{"formula": "SbGaSe2Te", "sg": "R3m", "xc": "r²SCAN+D3(BJ)", "energy of formation [eV per atom]": -0.29}
{"formula": "In2GaAlO6", "sg": "P-6m2", "xc": "DFT (LDA)", "energy of formation [eV per atom]": -2.32}
{"formula": "trigonal Cs5RbI6", "sg": "P-3m1, No. 164", "xc": "DFT-PBEsol", "energy of formation [eV per atom]": -1.70}
{"formula": "tetragonal Sr2MnFeO6", "sg": "P4/mmm, No. 123", "xc": "r²SCAN+rVV10", "remark": "doubtful: it includes the strain energy of another functional's geometry", "energy of formation [eV per atom]": -2.51}